Computed values

At the DFT (r2SCAN) level, the (112) surface of Ag1 Cu2 Sb1 Se4 (space group I-42m) shows a surface energy per unit area of 0.31 J/m^2. According to r²SCAN+U, the (10-10) surface of Ca1 Co1 O1 Te1 (space group P6<sub>3</sub>mc) has a surface energy per unit area of 0.36 J/m^2. At the DFT (r2SCAN) level, the (001) surface of As1 Cd2 Sb3 Sn2 (space group C2) shows a surface energy per unit area of 0.51 J/m^2. At the DFT (r2SCAN) level, the (10-13) surface of DyAuGe (space group P63mc) shows a surface energy per unit area of 1.28 J/m^2. According to r²SCAN+rVV10, the (001) surface of I2 Li1 O4 Sb3 (space group Amm2) (remark: may be polar) has a surface energy per unit area of 0.41 J/m^2. According to DFT (r2SCAN), the (111) surface of N1 Ni3 Zr3 (space group Fd-3m) (spin-restricted) has a surface energy per unit area of 1.93 J/m^2. At the DFT (r2SCAN) level, the (101) surface of Al3 Pu2 Si4 (space group Cmce) shows a surface energy per unit area of 1.09 J/m^2. According to DFT (r2SCAN), the (111) surface of PbZrF6 (space group Cmme) has a surface energy per unit area of 0.40 J/m^2. At the r²SCAN+rVV10 level, the (010) surface of Bi4 La5 Se1 (space group Immm) shows a surface energy per unit area of 0.63 J/m^2. At the r²SCAN+rVV10 level, the (010) surface of Ga2 Se2 Te1 (space group Cc) shows a surface energy per unit area of 0.47 J/m^2. At the DFT (r2SCAN) level, the (111) surface of Ba1 Ge1 Hg1 Te4 (space group Ama2) shows a surface energy per unit area of 0.31 J/m^2. At the DFT (r2SCAN) level, the (211) surface of C2 Si1 V5 (space group I4/mcm) shows a surface energy per unit area of 2.96 J/m^2. At the DFT (r2SCAN) level, the (01-15) surface of Al2 C1 N2 Ti4 V1 (space group R3m) shows a surface energy per unit area of 2.10 J/m^2. At the r²SCAN+rVV10 level, the (130) surface of Cu1 K1 S3 Zr1 (space group Cmcm) shows a surface energy per unit area of 0.55 J/m^2. According to r²SCAN+rVV10, the (001) surface of Ga4 Ge4 La3 (space group P2/m) has a surface energy per unit area of 1.08 J/m^2. According to DFT (r2SCAN), the (101) surface of Ir17 La27 Mn1 (space group P1) has a surface energy per unit area of 0.78 J/m^2. At the DFT (r2SCAN) level, the (131) surface of Ge1 La1 Zn3 (space group Cmcm) shows a surface energy per unit area of 1.05 J/m^2. According to r²SCAN+rVV10, the (100) surface of Ca2 Cl7 K3 (space group I4/mmm) has a surface energy per unit area of 0.25 J/m^2. At the DFT (r2SCAN) level, the (111) surface of Cu3 Ti2 (space group P4/nmm) shows a surface energy per unit area of 1.99 J/m^2. According to DFT (r2SCAN), the (101) surface of Ca1 Ni6 Zn6 (space group Immm) (spin-restricted) has a surface energy per unit area of 1.49 J/m^2. At the DFT (r2SCAN) level, the (20-1) surface of Lu8 Mo1 O32 Y7 (space group Cm) shows a surface energy per unit area of 1.00 J/m^2. According to DFT (r2SCAN), the (110) surface of Mg1 O2 Zn1 (space group Pmc2<sub>1</sub>) has a surface energy per unit area of 1.30 J/m^2. At the DFT (r2SCAN) level, the (103) surface of LaNi2Al5 (space group Immm) (no spin) shows a surface energy per unit area of 1.44 J/m^2. According to DFT (r2SCAN), the (101) surface of ScMoSi (space group Pnma) has a surface energy per unit area of 1.94 J/m^2.